Computed values

Formula  System  Theory  Remark  Mean energy of the lowest Zr d resonance in the majority spin channel of the conduction band relative to the VBM [eV]  Bottom edge of the lowest Zr d level (majority spin) in the CB relative to the VBM [eV]  top of the lowest Zr d level for majority spin inside the conduction band, VBM-referenced [eV]  Degree of filling of the lowest majority-spin zirconium d impurity level in the conduction band [%]  Percentage of the lowest majority-spin Zr d level in the conduction band residing on Zr [%]
F-43m InAs containing 5.6×10²⁰ cm⁻³ of Zr_In defects (3.12% of In sites)  periodic array of neutral dopants, at the undoped r2SCAN+rVV10 lattice, site symmetry 222, no spin-orbit coupling  r2SCAN  not checked against measurements; another form is close in energy, and other methods may prefer it; dopant states pin the Fermi level, so the carrier count is an estimate  1.11  1.07  1.18  92  65